Calculated properties

HCdOF (Pmn2₁), (010) face, 11.0 Å slab by r²SCAN+rVV10 => EA 4.46 eV
Li3NbO4 (I-43m), Au substituting for Nb, 1 in 4 by r2SCAN meta-GGA => substitutional energy 11.20 eV
Mg₂Zn₃S₃Te₂ (R3m), (112̄0) face, 4.1 Å slab by HSE06 hybrid DFT => EA 2.68 eV
MgCdTe₂ (Pmn2₁), (100) face, 11.4 Å slab by optB88-vdW => surface energy per unit area 0.37 J m⁻²
La₂Se₃ (P2₁/m), (001) face, 8.4 Å slab by DFT-LDA (remark: doubtful: it includes the strain energy of another functional's geometry) => surface energy per unit area 0.93 J m⁻²
stannite-type Cu₂ZnGeS₄, silicon on the germanium site (Si_{Ge}), 1 out of 5 by r²SCAN+rVV10 => substitutional energy -0.90 eV
ZrGeO₄ (P2₁/c) by r2SCAN meta-GGA => shortest interatomic distance d_min 1.861 angstrom
MnCo₅Ga₄ (P4/mmm), (110) face, 8.0 Å slab by HSE06 hybrid DFT => N(E) within ~0.2 eV of EF 0.204 states/eV per atom, spin polarization near the Fermi level 22.97 %, maximum local spin moment 3.960 μB
Zr₄NbZn₅ (P4/mmm), (110) face, 7.1 Å slab by HSEsol => N(E) within ~0.2 eV of EF 0.753 states/eV per atom
L12 Pd₃Sn (Pm3̄m), lead on the tin site (Pb_{Sn}), 1 out of 8 by r2SCAN meta-GGA => a-axis length 4.011 angstrom, mean dopant-site bond length (CN = 12) 2.869 angstrom, relative change in volume per atom 0.654 %
IrPTe (P21/c), (001) surface, 6.0 Å film by DFT-LDA (remark: doubtful: it includes the strain energy of another functional's geometry) => surface energy per unit area 1.10 J m⁻²
Sn₃Si₂CGe₄ (C2) by WC (remark: doubtful: it includes the strain energy of another functional's geometry) => formation energy 0.17 eV/atom
VMoAs4 (Cm), (010) surface, 6.5 Å film by DFT (PBEsol) => E_vac − EF 4.71 eV
Ga₂Al₂P₃Sb (P3m1) by DFT (PBEsol) => formation energy -0.35 eV/atom
In₇GaAs₈ (Cmm2), neutral arsenic vacancy defect (v_{As}) (site 4 of 4), simulation box of 32 atoms by rMS-RPBEl => computed max. energy gap near EF 0.516 eV, computed occupied-unoccupied gap 0.000 eV
In₆GaSb₇ (P1), neutral indium vacancy defect (v_{In}) (site 2 of 6), 28-atom cell, chemical potentials of the pure elements by r2SCAN meta-GGA => defect formation enthalpy ΔHf 2.75 eV
Fe₄Pt₅Ni (P4/mmm), (101) face, 10.6 Å slab by r2SCAN meta-GGA => E_vac − EF 4.55 eV
CaMg₅Se₆ (C2/m), (010) face, 17.6 Å slab by N12 => ionization energy 4.74 eV
BaEu₃H₄Cl₄ (I4mm) by r2SCAN meta-GGA => net magnetization 1.75 Bohr magnetons per atom
MgNi2 (Fd-3m), Co substituting for Ni, 1 in 16 by HSEsol => N(E) within ~0.4 eV of EF 0.250 states/eV per atom, spin polarization near the Fermi level 7.23 %, maximum local spin moment 1.892 μB
Ga₂AlSb₃ (Pmm2), indium on the gallium site (In_{Ga}) (site 2 of 3), 1 out of 8 by r2SCAN meta-GGA => substitutional energy 0.09 eV
Ga₅NP₄ (I4̄) by MACE-MPA-0+D3(BJ) (machine-learned potential) => elastic constant C44 56.15 GPa, highest Gamma-point phonon wavenumber of the calculated cell 433.5 cm-1, VRH Poisson's ratio 0.289, Vickers hardness (empirical model) 6.419 GPa, longitudinal acoustic velocity (polycrystalline average) 5.653 km s⁻¹, speed of sound (shear waves, polycrystal) 3.080 km s⁻¹
Mg₃RhAg₂ (P4/mmm) by DFT (PBEsol) => N(E) within ~0.2 eV of EF 0.295 states/eV per atom, VRH shear modulus G 42.00 GPa, Hill-averaged Young's modulus 108.1 GPa, elastic constant C11 132.6 GPa, elastic constant C12 61.01 GPa, elastic constant C13 70.52 GPa
CsKRb₂Ca₄As₄ (I4mm) by r²SCAN+rVV10 => energy at which optical absorption first reaches 10 per micrometre 2.563 eV, reflectance R at λ = 589 nm 24.35 %, refractive index at a wavelength of 589 nm 2.948, extinction coefficient at 589 nm 0.031, refractive index at a wavelength of 193 nm 0.926, extinction coefficient at 193 nm 1.089
Na₂IrF₆ (P3̄1m), neutral interstitial iridium (Irᵢ), 27-atom cell, chemical potentials of the pure elements by r2SCAN meta-GGA (remark: doubtful) => defect formation enthalpy ΔHf 2.77 eV
Ti₁₀Ge₇ (P3̄1m), tantalum on the titanium site (Ta_{Ti}) (site 2 of 3), 1 out of 20 by DFT (PBEsol) => substitutional energy 0.45 eV
Ir3B2 (Fdd2), (010) surface, 12.0 Å film by DFT (PBEsol) => surface energy per unit area 2.99 J m⁻²
TaNb₂W₅ (Cmcm) by r2SCAN meta-GGA => N(E) within ~0.4 eV of EF 0.517 states/eV per atom
Mg₂Au₄AgZn (P4/mmm) by GAM => N(E) within ~0.4 eV of EF 0.271 states/eV per atom
Cu2CdSnTe4 (I-42m), Mo substituting for Cd, 1 in 4 by HSE06 hybrid DFT (remark: doubtful: the result may have an error that comes from the set-up or the analysis) => computed occupied-unoccupied gap 0.000 eV
ScCoRhSn (Pmmm) by WC => N(E) within ~0.4 eV of EF 0.552 states/eV per atom, spin polarization near the Fermi level 4.68 %, maximum local spin moment 0.814 μB
Cu₂ZrS₃, selenium on the sulfur site (Se_{S}) (next to 2 Cu and 2 Zr) in a sheet, 1 out of 18 by GAM => ionization energy 5.35 eV